DFT results

crystal & space group & system & method & calculated band gap [eV] \\
\hline
ZrGeSi2O8 & Cmm2 & - & DFT-HSE06 & 4.34 \\
ordered Ge0.25Si0.75O2 & P2/m & (010) in-plane biaxial strain of -2% & DFT-PBE & 4.22 \\
WMoSe2Te2 & P-6m2 & - & DFT (LDA) & 0.71 \\
In4PAs2Sb & P3m1 & P3m1-ordered, unlike-pair fraction 20% & AM05 & 0.00 \\